Calculated properties

Within r2SCAN with the coupling to phonons, Sc3O2S2 in R-3m (spin-orbit: if heavy) is found to have a Sommerfeld coefficient γ in r2SCAN, with any correction for spin-orbit coupling of 15.71 mJ/(mol K²).
A (001)-oriented surface of Ba2CuO4 (barium copper oxide) in #139 was studied in r²SCAN, where its surface energy equals 0.38 J/m2.
the (10-17) WAs2Te2 surface in #160 was studied in r2SCAN+rVV10 (remark: may be polar), where its surface energy equals 0.81 J/m2.
Within r²SCAN, the (10-10) surface of wurtzite GaAs in P63mc is found to have an ionization energy of 5.09 eV. Experiment gives GaAs (F-43m) an ionisation energy of 5.5 eV (photoemission threshold).
Within r2SCAN+rVV10, ordered Ga0.5Al1.5Te3 in #1 is found to have a volume of 31.7 Å³/atom.
Within r²SCAN, Dy4Mg2ZrSiO12 in #2 (remark: 4f moments left out) is found to have a net moment of 0.00 μB/atom.
Within r²SCAN, RaSc2O4 (radium scandium oxide) in #62 is found to have a theoretical Kane energy of the transition across the least direct gap of 0.00 eV.
Bi2Ti2O7 in Ima2 was studied in r2SCANh, where its static permittivity equals 68.3. Measurements on Bi2Ti2O7 (Fd-3m) find a static permittivity of 104.
intermetallic RuCuAl3 in #156 was studied in r²SCAN, where its density equals 5.39 g/cm³, its energy above competing phases equals 100 meV/atom, its cohesive energy equals 4.65 eV/atom and its states at Fermi level equals 0.39 per eV per atom.
Within r2SCAN+rVV10, the (011) surface of Ba16CuZn3Ga4N16 in P-1 is found to have a surface energy of 0.66 J/m2.
Within r2SCAN+rVV10, CuHf4S8 (copper hafnium sulfide) in #216 is found to have a density of 6.34 g/cm³, an energy above competing phases of 10 meV/atom, a cohesive energy of 5.93 eV/atom and a states at Fermi level of 0.24 per eV per atom.
LaV2B6 (lanthanum vanadium boride) in #71 was studied in r²SCAN, where its resistivity at 300 K of a square wire 8 nm wide in r2SCAN equals 27.0 μΩ cm.
MgVSiO4 in #74 was studied in r2SCAN+U, where its shear modulus equals 116 GPa and its Young's modulus equals 291 GPa.
Within Boltzmann equation in r2SCAN, Ag2MgSnTe4 (silver magnesium tin telluride) in #82 (temperature: 300) is found to have a mean lattice thermal conductivity at 300 K by the Boltzmann equation in r2SCAN of 1.25 W/(m K), a lattice thermal conductivity in its worst direction at 300 K by the Boltzmann equation in r2SCAN of 1.23 W/(m K), a ratio of the best direction's lattice thermal conductivity to the worst's at 300 K by the Boltzmann equation in r2SCAN of 1.02, a mean width of the phonons, as a share of their frequency, in r2SCAN at 300 K of 4.3 % and a share of the lattice thermal conductivity that is tunnelling between modes at 300 K by the Boltzmann equation in r2SCAN of 5.75 %.
Within r2SCAN with independent particles and G0W0's gap, Ta2O3Br3 in Amm2 (gap: G0W0, wavelength: 421, thickness: 500) is found to have an absorption coefficient at 421 nm of 0.92 per μm, a limiting solar efficiency of a film 500 nm thick of 2.8 % and an electronic permittivity by independent particles of 3.54.
Within r²SCAN, the (230) ZnGa2GeN4 surface in #31 is found to have a surface energy of 1.81 J/m2.